Relaxed structures from a DFT study of randomly placed Mo atoms on Ti sites in TiN (Fm-3m); 12.0 per 100 lattice sites, or 24% of the Ti sites

They can include metastable forms, forms that only their symmetry keeps from distorting, and reference structures, such as a clean host or a free molecule. Many lattices were held, and may come from another functional. Learned potentials proposed many of the starting structures, and made any amorphous part.

A periodic cell (25 Mo, 104 N and 79 Ti atoms), relaxed in PBEsol with the lattice free:
208
Lattice="6.3755 -8.4785 6.3707 -10.5615 -6.3301 -0.0258 4.2166 -6.3596 -10.5849" pbc="T T T"
N -4.213 -10.587 -8.607
N -0.015 -10.601 -8.58
Ti -0.03 -12.696 -8.465
Ti -4.184 -12.621 -8.46
Ti -2.097 -10.608 -8.497
N -2.135 -8.472 -8.478
N 2.106 -8.485 -8.507
Ti 4.298 -8.499 -8.469
N 4.216 -6.373 -8.46
Ti 2.037 -6.339 -8.537
N -2.109 -12.691 -8.372
Ti 2.053 -10.585 -8.396
Ti -0.046 -8.536 -8.396
N -4.217 -14.711 -8.347
N 4.284 -12.699 -6.475
Mo -4.316 -10.535 -6.476
Ti -0.024 -14.868 -6.361
N -2.102 -14.744 -6.423
N -4.239 -12.702 -6.363
N 0.025 -12.692 -6.366
N -6.418 -10.582 -6.365
N -2.09 -10.555 -6.351
N 6.337 -10.591 -6.424
Mo 0.117 -10.493 -6.441
N 4.215 -8.488 -6.359
N 2.087 -6.38 -6.434
Ti -0.027 -6.263 -6.354
N 0.036 -16.94 -6.348
Ti -4.162 -14.839 -6.255
N 2.115 -14.815 -6.349
Ti 2.188 -12.747 -6.338
Ti 6.375 -12.711 -6.283
Ti -2.125 -12.622 -6.328
N 2.217 -10.678 -6.326
Ti 4.278 -10.642 -6.314
Mo 2.013 -8.572 -6.345
Ti -2.175 -8.5 -6.324
N -4.211 -8.369 -6.344
N -0.11 -8.368 -6.349
Ti 4.203 -6.355 -6.32
Ti 2.134 -4.266 -6.266
Mo -2.104 -16.861 -6.193
Mo 4.123 -12.703 -4.393
N -6.352 -8.465 -4.362
Ti 2.165 -19.035 -4.303
Ti 4.24 -16.97 -4.283
Mo -2.192 -14.965 -4.288
N -0.002 -14.834 -4.251
Ti 2.138 -14.814 -4.283
Mo 8.442 -12.911 -4.286
N -2.098 -12.822 -4.262
Ti -0.06 -12.647 -4.299
N -4.275 -10.521 -4.269
Mo 6.454 -10.431 -4.254
Ti 0.045 -8.469 -4.301
Ti 4.138 -8.396 -4.274
N -4.296 -6.331 -4.285
Mo 2.192 -6.32 -4.259
N 0.031 -19.072 -4.233
Ti 0.095 -16.954 -4.207
N 2.147 -16.937 -4.238
N 6.35 -16.926 -4.174
N 8.575 -14.989 -4.219
N 4.278 -14.853 -4.223
N -4.311 -14.662 -4.236
Mo 6.468 -14.721 -4.216
N 2.02 -12.716 -4.182
Ti -4.141 -12.57 -4.247
Ti -6.362 -10.586 -4.237
N 0.037 -10.561 -4.25
Ti 2.173 -10.637 -4.24
N 4.279 -10.536 -4.231
N -2.102 -8.475 -4.246
N 2.102 -8.509 -4.179
Ti -4.256 -8.443 -4.197
N 0.005 -6.358 -4.244
N 4.328 -6.334 -4.222
N 2.116 -4.16 -4.208
N -2.014 -17.08 -4.108
N 6.303 -12.584 -4.14
Mo -2.137 -10.666 -4.13
Mo -2.174 -6.286 -4.111
Ti 0.015 -4.227 -4.144
Mo -6.193 -8.435 -2.274
N 2.138 -14.908 -2.222
Ti -4.2 -14.806 -2.191
Ti -2.132 -12.659 -2.183
N -0.086 -12.698 -2.218
N 4.16 -12.702 -2.211
Ti -2.026 -4.268 -2.152
Ti 2.072 -4.191 -2.159
Mo -0.023 -2.141 -2.154
Ti 0.055 -19.076 -2.115
Ti -2.095 -16.958 -2.061
Ti 2.152 -17.025 -2.097
N 0.029 -16.94 -2.106
N 6.325 -14.921 -2.074
N -2.097 -14.828 -2.116
Ti 0.047 -14.793 -2.116
Ti 4.231 -14.774 -2.1
N -4.212 -12.671 -2.119
N 8.485 -12.738 -2.086
N -6.33 -10.584 -2.11
Ti 0.033 -10.59 -2.094
N 2.133 -10.613 -2.119
Ti 4.248 -10.613 -2.089
N 6.362 -10.586 -2.099
Ti -4.189 -10.526 -2.128
N -4.095 -8.47 -2.112
Ti -2.062 -8.459 -2.143
N 0.01 -8.486 -2.147
Ti 2.109 -8.472 -2.064
N 4.236 -8.474 -2.134
N -8.393 -8.443 -2.089
Ti -4.237 -6.436 -2.125
Ti 0.018 -6.415 -2.122
Ti 4.233 -6.37 -2.135
N -6.349 -6.263 -2.101
N 2.122 -6.349 -2.097
N -4.121 -4.343 -2.117
N 0.011 -4.315 -2.112
Mo 1.986 -12.796 -1.994
Mo 6.315 -12.779 -1.987
N -2.082 -10.567 -2.023
N -2.105 -6.36 -2.023
Mo 2.038 -14.685 -0.124
Mo 0.124 -12.722 -0.108
Mo 4.443 -12.606 -0.095
N -6.254 -8.551 -0.09
N 2.079 -4.275 -0.104
Ti -4.216 -4.246 -0.089
Ti -0.035 -4.248 -0.055
Ti 0.09 -16.974 -0.017
N -2.084 -16.931 -0.01
N -0.055 -14.863 -0.002
N -4.19 -14.808 -0.027
Ti -2.124 -14.789 0.031
N 4.239 -14.804 0.009
N -2.082 -12.7 -0.019
Ti -4.248 -12.649 -0.01
N -4.196 -10.574 -0.01
Ti -2.063 -10.592 0.019
N 0.036 -10.569 0.025
Ti 6.328 -10.638 0.012
Ti 2.13 -10.532 -0.011
N 4.244 -10.505 0.015
Ti -4.17 -8.474 0.002
N -2.09 -8.471 0.006
Ti 0.006 -8.459 0.015
N 2.138 -8.472 0.006
Ti 4.277 -8.467 0.005
N 4.245 -6.472 -0.025
Ti -10.514 -6.358 -0.036
N -4.234 -6.366 -0.002
N 0.036 -6.359 0.013
Ti 2.166 -6.401 -0.008
N -8.528 -6.332 -0.024
Ti -2.085 -6.348 -0.009
N -6.329 -4.244 -0.018
N -2.109 -4.238 -0.002
Ti -2.153 -2.186 -0.02
N 0.001 -2.143 0.025
N 6.499 -12.702 0.139
N 2.273 -12.627 0.102
Mo -6.356 -10.731 0.092
Mo -8.383 -8.477 0.111
Mo -6.441 -6.412 0.096
Ti -6.379 -8.417 2.018
Mo 2.164 -4.124 1.969
Ti -2.087 -16.863 2.091
Ti -4.181 -14.794 2.127
N -2.08 -14.801 2.122
Ti 0.008 -14.836 2.14
N -4.202 -12.679 2.109
N 0.037 -12.712 2.056
N 4.284 -12.645 2.098
Ti -4.169 -10.56 2.094
N -2.079 -10.584 2.1
N 2.14 -10.59 2.091
Ti 4.269 -10.582 2.13
N 6.378 -10.585 2.072
Ti -2.073 -8.456 2.141
N 0.034 -8.463 2.127
Ti 2.135 -8.479 2.082
N -4.22 -8.447 2.107
N -2.098 -6.343 2.105
Ti 0.059 -6.332 2.098
N 2.147 -6.332 2.114
Ti 4.247 -6.327 2.064
N -0.012 -4.228 2.094
Ti -2.101 -12.722 2.153
Ti 2.162 -12.713 2.236
Ti 0.035 -10.6 2.162
N -6.277 -10.532 2.224
N 4.255 -8.477 2.158
N -4.199 -14.764 4.226
Ti -2.083 -14.848 4.191
Ti -4.286 -12.653 4.249
N -2.076 -12.691 4.231
Mo 0.146 -12.563 4.202
Mo 2.033 -10.699 4.245
N 4.192 -10.607 4.238
Ti -2.119 -10.541 4.199
N -0.059 -10.456 4.232
N 2.147 -8.483 4.214
Ti 0.044 -8.382 4.245
N 4.22 -6.358 4.17
Ti 4.249 -8.486 4.311

A periodic cell (25 Mo, 104 N and 79 Ti atoms), relaxed in PBEsol with the lattice free:
208
Lattice="-10.5682 -0.0089 -6.3313 -4.2416 8.4593 8.4776 4.2577 8.47 -8.4802" pbc="T T T"
Mo -4.061 8.376 -12.898
N -6.279 8.447 -12.689
N -4.21 8.433 -10.717
Ti -4.25 6.34 -10.601
Ti -8.347 6.382 -10.6
N -8.421 8.469 -10.588
Ti -2.128 8.479 -10.566
N 0.046 8.46 -10.585
N -6.324 10.56 -10.553
Ti -6.275 8.45 -10.521
N -6.304 6.381 -10.398
Mo -4.143 10.544 -10.444
Mo -1.927 6.283 -8.609
Mo -4.142 8.669 -8.579
N -6.347 12.708 -8.555
Ti -8.437 4.25 -8.52
N -4.115 6.506 -8.536
N -2.044 8.426 -8.466
Ti 0.021 8.419 -8.464
Ti -8.463 8.465 -8.459
N 2.11 8.452 -8.47
N -8.453 10.569 -8.459
Mo -2.22 10.579 -8.543
N -6.388 4.228 -8.448
Ti -6.252 6.319 -8.372
N -8.435 6.357 -8.449
N -6.324 8.491 -8.437
Ti -6.393 10.631 -8.386
Ti -8.403 12.656 -8.414
N -4.316 10.728 -8.335
N -6.308 2.131 -6.353
N -8.435 4.236 -6.404
Ti -2.165 4.289 -6.375
Mo -4.281 6.272 -6.445
N 2.065 6.333 -6.378
N -2.107 6.353 -6.399
Ti 2.184 8.395 -6.379
N -4.236 8.483 -6.375
N 2.233 10.51 -6.37
Mo 0.107 10.674 -6.365
Ti -2.152 12.638 -6.394
Mo -6.263 12.669 -6.386
Mo -8.562 14.958 -6.365
N -10.553 2.086 -6.338
Ti -8.421 2.185 -6.33
Ti -6.31 4.243 -6.329
N -4.235 4.168 -6.254
Ti -10.499 4.261 -6.255
Ti -8.455 6.315 -6.308
N -6.41 6.341 -6.331
Ti 0.004 6.334 -6.311
N -8.45 8.444 -6.334
Ti -6.314 8.423 -6.319
Ti -2.186 8.416 -6.346
N 0.016 8.487 -6.349
Ti -8.472 10.547 -6.32
N -6.364 10.516 -6.315
N -2.107 10.55 -6.348
N -8.464 12.737 -6.337
N -4.147 12.711 -6.331
N -6.357 14.848 -6.338
Ti -4.285 10.618 -6.232
N -4.206 2.022 -4.263
Ti -6.288 2.152 -4.258
N -2.088 4.202 -4.267
Ti -0.002 4.283 -4.282
Mo -10.574 6.24 -4.277
N -4.154 6.346 -4.251
Ti -6.233 6.35 -4.274
N 0.174 6.351 -4.257
N -2.115 8.493 -4.255
Ti 2.077 10.594 -4.27
Ti -8.421 12.639 -4.274
N -2.124 12.695 -4.273
Ti -10.505 2.044 -4.233
N -8.429 2.109 -4.175
N -10.723 4.107 -4.207
Mo -8.583 4.311 -4.25
N -6.4 4.254 -4.226
Mo -1.94 6.343 -4.217
N -8.418 6.413 -4.208
N -10.585 8.429 -4.246
N -6.422 8.44 -4.213
Ti 0.001 8.414 -4.231
Ti -8.49 8.498 -4.204
Mo -4.297 8.564 -4.164
Ti -6.298 10.519 -4.231
Ti -10.585 10.553 -4.18
N -8.44 10.577 -4.214
Ti -2.085 10.61 -4.204
N -0.003 10.571 -4.2
N -4.201 10.684 -4.2
N -10.536 12.627 -4.23
N -6.329 12.686 -4.195
Ti -4.219 12.747 -4.208
N 2.112 12.679 -4.246
N -8.464 14.745 -4.229
Ti -6.346 14.835 -4.25
N -4.215 14.805 -4.214
Mo -4.229 4.127 -4.072
Ti -0.054 12.71 -4.12
Mo -10.631 14.745 -4.019
N -6.271 2.086 -2.178
Ti -4.181 2.16 -2.183
Ti -10.524 4.197 -2.168
Ti -2.141 4.253 -2.21
Ti -0.042 6.324 -2.209
Ti -2.122 8.393 -2.152
N -6.35 14.836 -2.218
N -2.102 2.11 -2.124
Ti 0.024 2.156 -2.137
N -8.441 4.24 -2.064
Ti -6.32 4.2 -2.125
N 0.01 4.229 -2.129
Ti -8.435 6.336 -2.111
N -6.329 6.329 -2.134
Ti -4.228 6.304 -2.136
N -10.574 6.357 -2.103
Ti -6.285 8.444 -2.127
N 0 8.447 -2.135
N -8.441 8.466 -2.097
Mo -10.634 8.572 -2.063
Mo -12.586 10.495 -2.08
N -2.102 10.478 -2.119
Ti -8.39 10.584 -2.11
N -6.326 10.581 -2.129
Ti -4.217 10.59 -2.139
Ti 0.011 10.568 -2.1
N -10.468 10.695 -2.097
Mo -2.11 12.63 -2.1
N -12.672 12.683 -2.098
N -8.43 12.711 -2.122
N -4.272 12.693 -2.098
N 0.063 12.731 -2.093
Ti -10.502 12.785 -2.112
Ti -4.251 14.797 -2.072
N -2.088 14.815 -2.114
N -2.133 6.328 -2.047
N -4.218 8.438 -2.038
Ti -6.361 12.745 -2.031
Mo 0.095 14.947 -2.015
N -4.228 4.228 -1.945
N -2.017 4.109 -0.078
N 0.038 6.343 -0.097
Ti -12.64 8.499 -0.124
Ti 0.011 8.47 -0.053
Mo 0.013 16.834 -0.094
N -4.269 2.07 -0.037
Ti -2.133 2.069 0.018
N -6.349 4.261 0.017
Ti -6.377 6.348 0.024
N -12.626 6.351 -0.018
N -8.479 6.362 0
N -4.243 6.362 0.022
N -6.369 8.349 -0.006
Ti -8.478 8.437 -0.019
N -2.123 8.417 0.019
Ti -4.26 8.519 0.039
Mo -6.265 10.436 0.032
Ti -10.581 10.569 -0.014
N -8.454 10.605 0.012
N -4.143 10.607 -0.015
Ti -2.082 10.569 -0.036
N -0.004 10.552 0.01
N -6.342 12.613 0.04
Ti -0.03 12.608 -0.048
Ti -4.211 12.713 0.039
N -4.11 14.794 0.031
Ti -2.135 14.81 -0.026
Ti -8.562 4.319 0.072
Mo -2.087 6.22 0.149
Ti -10.567 6.329 0.063
N -10.558 8.467 0.073
N -12.67 10.594 0.063
N -2.112 12.675 0.067
Mo -8.514 12.81 0.058
N -0.07 14.717 0.114
Mo -4.121 4.222 0.177
Mo -2.304 4.143 2.036
N -12.687 8.579 1.977
Ti -8.437 6.371 2.125
Ti -4.322 6.44 2.118
N -8.456 8.462 2.113
Ti -6.338 8.497 2.102
N -4.226 8.482 2.113
Ti -2.104 8.492 2.148
Ti -8.424 10.523 2.107
Ti -4.258 10.559 2.106
N -2.116 10.574 2.081
N -4.239 12.688 2.119
N -6.366 6.347 2.156
N -2.178 6.32 2.224
Ti -10.585 8.494 2.165
N -6.342 10.606 2.173
Ti -2.066 12.714 2.172
N -4.358 4.335 2.272
Ti -2.147 6.25 4.239
N -2.188 8.367 4.192
N -6.355 8.457 4.248
Ti -4.291 8.471 4.175
Ti -6.386 10.575 4.246
N -4.223 10.593 4.229
Ti -6.343 6.318 4.267
N -4.247 6.357 4.288
Ti -8.447 8.408 4.258
N -10.481 8.47 4.26
N -4.18 8.566 6.268
Ti -6.278 8.445 6.403

A periodic cell (25 Mo, 104 N and 79 Ti atoms), relaxed in PBEsol with the lattice free:
208
Lattice="-0.0208 -8.4616 8.4696 -4.2416 8.4602 8.4786 -12.6974 -2.1251 -2.0959" pbc="T T T"
N -12.706 -2.115 0.027
Ti -10.646 -2.111 0.04
N -8.549 -1.998 0.041
N -6.373 -0.002 0.031
Ti -4.244 -0.003 0.049
N -2.129 -0.011 0.022
Ti -0.008 -0.008 0.021
N -10.609 0.002 0.058
Mo -6.448 -2.198 0.174
N -8.478 0.084 2.022
Ti -10.54 -4.258 2.12
N -12.679 -4.241 2.135
N -8.457 -4.213 2.12
Ti -6.399 -4.173 2.074
Ti -12.726 -2.111 2.141
N -10.576 -2.121 2.132
Ti -4.172 -2.14 2.114
N -2.109 -2.119 2.115
Ti -0.032 -2.104 2.116
N -12.7 -0.017 2.148
Ti -6.425 -0.043 2.147
N -4.254 -0.046 2.126
Ti -2.098 -0.007 2.132
Ti -12.732 2.049 2.127
N -2.037 2.101 2.115
Mo -8.381 -2.031 2.208
Ti -10.528 -0.015 2.195
N -10.656 2.084 2.158
N -6.372 2.081 2.165
N -6.245 -2.109 2.254
Mo -8.448 -0.11 4.135
Ti -10.561 -6.367 4.233
N -12.67 -6.341 4.214
Ti -8.49 -4.316 4.226
Ti -4.203 -4.263 4.229
N -10.582 -4.248 4.24
N -6.347 -4.241 4.23
N -2.107 -4.243 4.244
N -12.693 -2.135 4.238
Ti -10.601 -2.116 4.211
Ti -2.117 -2.122 4.195
Ti -4.22 0.014 4.218
N -2.128 0.005 4.235
N -12.716 2.113 4.194
N -8.483 2.097 4.221
N -4.261 2.104 4.228
Ti -2.163 2.106 4.224
Ti -14.805 2.155 4.22
N -2.148 4.172 4.216
Ti -12.636 -8.426 4.313
Ti -6.338 -6.311 4.26
Ti -12.688 -4.271 4.262
N -8.46 -2.239 4.317
Ti -6.344 -2.143 4.28
N -4.229 -2.135 4.261
Ti -12.714 0.001 4.295
N -10.613 -0.019 4.305
N -6.305 -0.021 4.267
Ti -10.611 2.07 4.263
Ti -6.375 2.062 4.287
N -10.603 4.158 4.26
N -6.365 4.219 4.252
Ti -4.267 4.179 4.273
N -14.821 4.263 4.336
N -8.455 -6.358 4.358
Mo -4.118 -6.474 6.223
Mo -10.553 -8.517 6.335
N -8.427 -8.48 6.335
N -4.185 -4.296 6.321
Ti -12.739 -2.137 6.308
N -10.582 -2.135 6.337
N -2.099 -2.127 6.253
N -6.318 -2.047 6.347
N -4.144 -0.076 6.323
N -8.475 -0.005 6.334
Ti -2.074 -0.043 6.345
Mo -12.632 1.968 6.318
N -12.703 4.174 6.279
Ti -10.613 4.279 6.336
Ti -6.365 4.272 6.321
Ti -8.549 6.295 6.345
N -12.756 -8.462 6.378
N -6.321 -6.399 6.372
Mo -12.836 -6.276 6.378
N -10.631 -6.327 6.37
Ti -8.459 -6.337 6.355
N -2.023 -6.28 6.385
N -12.641 -4.174 6.394
Ti -10.569 -4.25 6.355
N -8.512 -4.242 6.375
Mo -6.36 -4.227 6.446
Ti -4.196 -2.192 6.409
Ti -8.421 -2.143 6.365
N -12.817 -0.124 6.357
Ti -14.914 -0.023 6.442
N -14.827 2.102 6.365
N -10.524 2.146 6.376
Mo -4.326 2.076 6.377
N -2.135 2.104 6.366
Ti -8.5 2.164 6.395
N -6.459 2.211 6.354
Ti -14.811 4.221 6.417
N -8.485 4.236 6.368
N -4.24 4.251 6.355
N -14.829 6.272 6.418
Ti -12.717 6.307 6.42
N -6.37 6.338 6.376
Ti -2.041 -4.183 6.451
Mo -10.683 0 6.497
Mo -6.24 0.122 6.458
N -10.631 6.334 6.498
Ti -12.694 -8.456 8.439
Ti -8.555 -8.394 8.432
N -8.476 -6.341 8.355
N -4.299 -6.338 8.385
Mo -4.435 -4.16 8.426
N -8.375 -2.159 8.375
Ti -6.283 -2.198 8.446
Mo -2.063 -2.204 8.38
N -12.681 -2.11 8.421
Ti -12.585 -0.027 8.426
Ti -4.307 0.039 8.41
Ti -6.329 2.103 8.423
Mo -12.658 4.344 8.412
Ti -10.577 -6.373 8.518
Ti -2.213 -6.414 8.487
N -12.725 -6.331 8.527
Ti -6.363 -6.322 8.498
Ti -8.552 -4.288 8.54
N -2.273 -4.327 8.509
N -14.818 -4.21 8.474
N -10.61 -4.221 8.498
Mo -10.495 -2.022 8.464
N -4.213 -2.031 8.485
Ti -8.504 -0.059 8.499
N -2.15 -0.022 8.484
N -14.678 0.11 8.478
Ti -14.794 2.149 8.504
N -12.696 2.148 8.523
Ti -10.623 2.141 8.484
N -8.465 2.1 8.491
N -4.265 2.114 8.532
N -14.837 4.23 8.497
N -10.526 4.163 8.464
Ti -8.41 4.24 8.476
N -6.357 4.233 8.466
Ti -4.283 4.214 8.454
N -8.492 6.346 8.483
N -4.237 6.344 8.464
Ti -6.344 6.365 8.504
N -6.505 -4.253 8.586
Ti -12.692 -4.205 8.556
Mo -14.848 -1.987 8.561
N -6.393 -0.024 8.557
N -10.554 0.104 8.619
Mo -8.568 -6.241 10.44
Mo -8.552 -2.012 10.447
Mo -4.189 -6.355 10.535
Mo -12.934 -2.242 10.517
Ti -14.851 0.017 10.51
N -12.651 -4.327 10.604
Ti -10.542 -4.301 10.645
Ti -2.145 -4.264 10.58
N -4.268 -4.196 10.614
N -10.725 -2.16 10.624
N -6.366 -2.131 10.588
Ti -4.204 -2.141 10.566
N -12.696 -0.076 10.578
N -4.285 -0.058 10.589
Ti -6.434 -0.027 10.578
N -8.492 0.084 10.637
N -14.895 2.104 10.596
N -10.585 2.138 10.606
Ti -8.479 2.133 10.58
N -6.337 2.12 10.594
N -8.479 4.228 10.605
Ti -6.349 4.241 10.586
N -4.227 4.236 10.572
Mo -14.815 -4.278 10.664
Ti -6.398 -4.263 10.677
N -8.479 -4.138 10.659
N -14.988 -2.109 10.702
Ti -10.563 -0.073 10.663
Mo -12.76 2.073 10.734
Mo -4.123 2.061 10.686
Ti -12.768 -4.181 12.65
N -14.821 0 12.643
N -6.377 0.01 12.644
N -8.497 2.124 12.611
Ti -8.508 -4.208 12.745
N -12.749 -2.098 12.725
N -8.434 -2.089 12.679
Ti -6.39 -2.1 12.737
N -4.296 -2.119 12.707
Ti -12.752 0.036 12.686
N -10.602 0.027 12.715
Ti -4.318 0.048 12.725
Ti -4.272 4.207 12.655
Mo -10.554 -2.15 12.813
Ti -14.848 -2.072 12.828
Ti -8.451 0.051 12.79
Ti -6.412 2.115 12.765
N -4.276 2.118 12.802
Ti -4.201 -2.117 14.817
Ti -10.642 -0.065 14.797
Mo -6.462 0.041 14.796
N -4.27 0.003 14.85
N -8.59 -0.104 14.879
